Experimentally, Au on GaN has a Schottky barrier for electrons of 1.03 eV (n-type, chemically cleaned, air-exposed, I-V) and a Schottky barrier for holes of 2.38 eV (p-type). r²SCAN with HSE06 band edges gives Au on GaN(0001) (remark: this method failed its lab check) an n-type Schottky barrier height of 1.05 eV and a p-type Schottky barrier height of 2.10 eV.
r²SCAN with HSE06 band edges gives the Nb₃Rh/AlGaAs₂ (110) contact (remark: this method failed its lab check) an n-type Schottky barrier height of 0.63 eV and a p-type Schottky barrier height of 1.10 eV.
r²SCAN with HSE06 band edges gives the ZrC/Si (001) contact (remark: this method failed its lab check) an n-type Schottky barrier height of 0.27 eV and a p-type Schottky barrier height of 0.85 eV.
r²SCAN+rVV10 gives F-43m GaP(111)B on P-6m2 GaSe(0001) an interface separation energy of 0.38 J/m², a shortest interatomic distance across the interface of 2.54 Å and an interfacial dipole shift of 0.85 eV.
r²SCAN+rVV10 with HSE06 band edges gives P63/mmc Ru(10-11) on P2/c YTaO4(001) (remark: this method failed a lab check: a barrier's change between two metals on one substrate) an n-type Schottky barrier height of 1.76 eV and a p-type Schottky barrier height of 3.87 eV.
r²SCAN+rVV10 predicts that rhombohedral YOF (0001) with an orthorhombic InGaN₂ (010) [wurtzite (10-10)] overlayer has an interface separation energy of 0.69 J/m², a shortest interatomic distance across the interface of 2.00 Å and an interfacial dipole shift of 1.00 eV.
HSE06 + spin-orbit coupling gives the AlP₀.₅₆₂₅Sb₀.₄₃₇₅/Zn₀.₁₈₇₅Cd₀.₈₁₂₅Se interface on a (110) InP substrate (remark: this method failed a lab check: barrier for electrons) a conduction band lineup (Zn₀.₁₈₇₅Cd₀.₈₁₂₅Se measured from AlP₀.₅₆₂₅Sb₀.₄₃₇₅) of -0.727 eV.
r²SCAN+rVV10 gives P3221 SiO2(10-10) on P63/mmc Ru(0001) (remark: this method missed its lab check) an out-of-plane static permittivity of the film's bulk crystal of 4.51 and an optical dielectric constant of the film's bulk crystal along the film normal of 2.43.
r²SCAN+rVV10 with HSE06 band edges predicts that ZrSe2 on HfNBr (remark: this method failed a lab check: barrier for holes) has a valence band lineup (HfNBr measured from ZrSe₂) of -0.999 eV.
r²SCAN with HSE06 band edges predicts that the HfOs/GaAs (001) contact (remark: this method failed its lab check) has an n-type Schottky barrier height of 0.36 eV and a p-type Schottky barrier height of 0.87 eV.
r²SCAN+rVV10 predicts that trigonal CaMg₂Sb₂ (0001) with a TaN (10-11) [P-6m2] overlayer (remark: this method failed a lab check: work of separation) has an interface separation energy of 2.36 J/m².
a dielectric-dependent hybrid + spin-orbit coupling predicts that β-Al0.25Ga1.75O3/β-Ga2O3 on β-Al0.25Ga1.75O3(−201) (remark: this method failed a lab check: barrier for holes) has a valence band lineup (β-Al₀.₂₅Ga₁.₇₅O₃ measured from β-Ga₂O₃) of 0.004 eV.